Calculations on the point defect $\mathrm{Mo_{Ti}}$ in 1T-S$_2$Ti (on 1 of 9 sublattice sites) with DFT (r2SCAN) yield a net spin magnetisation per cell of 2.025 μ_B and a maximum local spin moment of 1.235 μ_B. With rMGGAC, we obtain for the point defect $\mathrm{Au_{Zn}}$ (site 1 of 2) in O$_4$SiZn$_2$-I (on 1 of 12 sublattice sites) a net spin magnetisation per cell of 1.002 μ_B and a maximum local spin moment of 0.527 μ_B. With DFT (LDA), we obtain for K substituting for Zr in reidite (ZrSiO4) [I41/a] (1 in 4) a net spin magnetisation per cell of 3 μ_B and a maximum local spin moment of 0.368 μ_B. Calculations on the neutral point defect $\mathrm{V_{Nb}}$ (site 1 of 3) in Nb$_3$O$_{10}$Ta [P1] (28-atom supercell) with DFT-PBEsol (remark: doubtful: it relaxed to a cell whose proportions differ from the given one's by over 8%) yield a net spin magnetisation per cell of 1 μ_B and a maximum local spin moment of 0.370 μ_B. Calculations on a neutral Al-on-Pt antisite in Ti2PtAl3 [P63/mmc] (36-atom cell) with DFT-PBEsol (remark: doubtful) yield a net spin magnetisation per cell of 3.726 μ_B. With LMBJ, we obtain for the point defect $\mathrm{Sb_{Se}}$ in Cd$_5$MgS$_5$Se [P3m1] (on 1 of 4 sublattice sites) (remark: doubtful: the moment doesn't fit the electron count, so bands are partly filled on this k-mesh) a net spin magnetisation per cell of 0.778 μ_B and a maximum local spin moment of 0.227 μ_B. With DFT-PBEsol, we obtain for the point defect $\mathrm{N_{O}}$ (4-fold site) in CaMoO$_6$Sc$_2$ [R3] (on 1 of 24 sublattice sites) a net spin magnetisation per cell of 7 μ_B. With DFT-PBEsol, we obtain for the point defect $\mathrm{Ga_{Zn}}$ (site 2 of 2) in MnTe$_4$Zn$_3$ [P$\bar{4}$2m] (on 1 of 12 sublattice sites) (remark: doubtful: the moment doesn't fit the electron count, so bands are partly filled on this k-mesh) a net spin magnetisation per cell of 0.607 μ_B and a maximum local spin moment of 4.174 μ_B. Calculations on the point defect $\mathrm{Ag_{Ge}}$ (site 3 of 3) in CaGe$_2$O$_5$ [P$\bar{1}$] (on 1 of 8 sublattice sites) with DFT (r2SCAN) yield a net spin magnetisation per cell of 1 μ_B and a maximum local spin moment of 0.576 μ_B. With PBEsol+SOC, we obtain for Sr2In4O7N [P1] (far pair) a net spin magnetisation per cell of 1.999 μ_B, a maximum local spin moment of 0.514 μ_B and a max. abs. orbital moment on a single atom of 0.008 μ_B. Calculations on the neutral point defect $\mathrm{V_{I}}$ (next to 3 In, 1 Rb and 2 Tl) in I$_4$In$_2$RbTl [P2/m] (32-atom supercell) with DFT (LDA) yield a net spin magnetisation per cell of 1 μ_B and a maximum local spin moment of 0.263 μ_B. With AM05, we obtain for the point defect $\mathrm{B_{Si}}$ (site 1 of 2) in keatite (O$_2$Si) (on 1 of 12 sublattice sites) a net spin magnetisation per cell of 1 μ_B and a maximum local spin moment of 0.363 μ_B. Calculations on the point defect $\mathrm{Ru_{Ag}}$ in AgAlO$_2$ [Pna2$_1$] (on 1 of 8 sublattice sites) with AM05 (remark: doubtful: the moment doesn't fit the electron count, so bands are partly filled on this k-mesh) yield a net spin magnetisation per cell of 3.447 μ_B and a maximum local spin moment of 2.678 μ_B. With MVS, we obtain for the point defect $\mathrm{Co_{Mg}}$ in ilmenite-type GeMgO$_3$ [R$\bar{3}$] (Co doping level: 25%) a net spin magnetisation per cell of 2.998 μ_B and a maximum local spin moment of 2.717 μ_B. Calculations on the point defect $\mathrm{Cu_{V}}$ in scheelite LuO$_4$V (on 1 of 4 sublattice sites) with r2SCAN+D3(BJ)-ATM yield a net spin magnetisation per cell of 2 μ_B and a maximum local spin moment of 0.612 μ_B. With hybrid DFT (HSE06), we obtain for Hf substituting for In (site 1 of 5) in In5AlAs2Sb4 [Pm] (1 in 10) (remark: doubtful) a net spin magnetisation per cell of 0.500 μ_B and a maximum local spin moment of 0.199 μ_B. With DFT (LDA), we obtain for the point defect $\mathrm{Sn_{In}}$ in GaInLi$_2$S$_4$ [I$\bar{4}$] (on 1 of 4 sublattice sites) (remark: doubtful) a net spin magnetisation per cell of 0.004 μ_B and a maximum local spin moment of 0.001 μ_B. Calculations on the neutral point defect $\mathrm{V_{Sc}}$ (site 2 of 2) in Ag$_3$O$_8$PdSc$_3$ [C2/m] (30-atom supercell) with DFT (LDA) (remark: doubtful: the moment doesn't fit the electron count, so bands are partly filled on this k-mesh) yield a net spin magnetisation per cell of 2.244 μ_B and a maximum local spin moment of 0.593 μ_B. Calculations on the point defect $\mathrm{Pb_{Al}}$ in sodalite-type Al$_6$Ca$_4$O$_{13}$ (on 1 of 12 sublattice sites) with mBJ yield a net spin magnetisation per cell of 1 μ_B and a maximum local spin moment of 0.176 μ_B. Calculations on the point defect $\mathrm{Nb_{Hf}}$ in a sheet of HfS$_2$ (on 1 of 16 sublattice sites) with HISS yield a net spin magnetisation per cell of 1 μ_B and a maximum local spin moment of 0.687 μ_B. Calculations on the point defect $\mathrm{Se_{I}}$ (site 4 of 5) in Cs$_2$Hg$_3$I$_8$ [P1] (on 1 of 16 sublattice sites) with BLYP+D3 yield a net spin magnetisation per cell of 1 μ_B and a maximum local spin moment of 0.509 μ_B. With DFT (r2SCAN), we obtain for the point defect $\mathrm{Te_{Br}}$ (next to 2 Be) in BeBr$_3$Cs [Cmc2$_1$] (on 1 of 18 sublattice sites) a net spin magnetisation per cell of 1 μ_B and a maximum local spin moment of 0.457 μ_B. Calculations on the point defect $\mathrm{W_{V}}$ in tetragonal LaO$_4$V [I4$_1$/amd] (W doping level: 25%) with DFT (r2SCAN) yield a net spin magnetisation per cell of 0.926 μ_B and a maximum local spin moment of 0.202 μ_B. With PBEsol+SOC, we obtain for Cr substituting for Te (site 3 of 3) in α-As2Te3 [C2/m] (1 in 18) (remark: doubtful: the moment doesn't fit the electron count, so bands are partly filled on this k-mesh) a net spin magnetisation per cell of 2.997 μ_B, a maximum local spin moment of 3.160 μ_B and a max. abs. orbital moment on a single atom of 0.021 μ_B.